r²SCAN gives missing O atom with S added, near the boundary of amorphous HfO2 on amorphous InGaZn4O7 (0.6 Å into the amorphous InGaZn4O7 from interface 1) (remark: one site in one model; the glass itself may hold the carrier; includes a wider rearrangement of the stack; the same calculation in HSE06 missed its lab check) a +2/0 CTL referenced to the VBM of amorphous InGaZn4O7 of 1.02 eV.
TASK predicts that O-vacancy defect near the interface of an amorphous Al2O3 film on amorphous InGaZn4O7 (0.2 Å into the amorphous InGaZn4O7 from interface 2) (remark: one site in one model; a metastable level in HSE06; the glass itself may hold the carrier; a lower structure may be missing; the same calculation in HSE06 missed its lab check) has a +2/+1 CTL referenced to the VBM of amorphous InGaZn4O7 of 2.02 eV.